Computed values

| compound | case | functional | distance between the newly bonded Ni and N atoms in the first product [Å] | BO_Mayer(Ni–N) of the new bond in product 1 | net atomic charge of Ni in the first product by Hirshfeld partitioning [e] | new H–C bond length in the second product [Å] | Mayer bond order of the new H-C bond in the second product |
|---|---|---|---|---|---|---|---|
| gas-phase protolysis Ni(EtCp)2 + N2H4 → Ni(NH2NH)(EtCp) + EtCpH | EtCpH: 1-ethylcyclopentadiene | ωB97X-D3(BJ) | 1.85 | 1.46 | 0.09 | 1.11 | 0.92 |